Simulation summary

We ran GGA-PBEsol on Zr5TiIr2 (space group P-4m2) (remark: doubtful: the cell and its end members may not have kept one structure) and found that its enthalpy of mixing ΔH_mix from the Pm-3n end members Ti3Ir and Zr3Ir is 22.23 meV/atom.